Fm-3m GeTe(100) on R-3m CaCN2(01-12), fit 2 was studied in r2SCAN+rVV10, where its work of separation W<sub>sep</sub> equals 0.408 J/m², its minimum interfacial distance equals 2.19 Å and its dipole potential step across the interface equals 0.973 eV.
monolayer Sb<sub>2</sub>Te<sub>3</sub> stacked on monolayer SnS<sub>2</sub> was studied in r2SCAN+rVV10 with HSE06 band edges (remark: unreliable, as it has next to no gap), where its CBM of Sb<sub>2</sub>Te<sub>3</sub> relative to SnS<sub>2</sub> equals 0.279 eV.
In2Se3-tet on BiTeBr was studied in HSE06 with r2SCAN's spin-orbit shift, where its calculated bandgap of BiTeBr equals 1.41 eV and its calculated bandgap of In<sub>2</sub>Se<sub>3</sub>-tet equals 1.50 eV.
R3m GeTe(11-20) on Fm-3m CaF2(111) was studied in r2SCAN+rVV10, where its work of separation W<sub>sep</sub> equals 0.235 J/m², its minimum interfacial distance equals 2.07 Å and its dipole potential step across the interface equals 0.617 eV.
Within r2SCAN+rVV10 with HSE06 band edges, Fd-3m LiGa(111) on R-3 Zn2SiO4(21-31) (remark: this method failed a lab check: a barrier's change between two metals on one substrate) is found to have an E<sub>c</sub> − E<sub>F</sub> at the interface of 1.18 eV and an E<sub>F</sub> − E<sub>v</sub> at the interface of 3.67 eV.
Within r2SCAN+rVV10, rhombohedral CdCN<sub>2</sub> (01-12) covered by monoclinic YTaO<sub>4</sub> (001) is found to have a work of separation W<sub>sep</sub> of 1.00 J/m², a minimum interfacial distance of 2.31 Å and a dipole potential step across the interface of 0.346 eV.
rhombohedral Ga<sub>2</sub>O<sub>3</sub> (0001) covered by TiSi<sub>2</sub> (010) (Cmcm) was studied in r2SCAN+rVV10 (remark: this method failed a lab check: work of separation), where its work of separation W<sub>sep</sub> equals 1.82 J/m².
Within r2SCAN+rVV10, tetragonal MgF<sub>2</sub> (110) covered by A15 W (100) is found to have a minimum interfacial distance of 2.21 Å and a dipole potential step across the interface of 0.214 eV.
hexagonal MoSe<sub>2</sub> (0001) covered by tetragonal La<sub>2</sub>Pd<sub>2</sub>O<sub>5</sub> (100) was studied in r2SCAN+rVV10, where its work of separation W<sub>sep</sub> equals 0.450 J/m², its minimum interfacial distance equals 2.89 Å and its dipole potential step across the interface equals -0.346 eV.
chalcopyrite AgAlTe<sub>2</sub> (101) covered by body-centered cubic Mo (110), fit 2 was studied in r2SCAN+rVV10 (remark: this method failed a lab check: work of separation), where its work of separation W<sub>sep</sub> equals 2.08 J/m².
Within r2SCAN+rVV10, trigonal ZrS<sub>2</sub> (0001) covered by cubic YPd<sub>3</sub> (111) (remark: this method failed a lab check: work of separation) is found to have a work of separation W<sub>sep</sub> of 1.43 J/m².
cubic Si (100) with a hexagonal SrP (10-10) overlayer was studied in r2SCAN+rVV10 with HSE06 band edges, where its VBM of SrP relative to Si equals 0.000245 eV and its CBM of SrP relative to Si equals 0.0204 eV.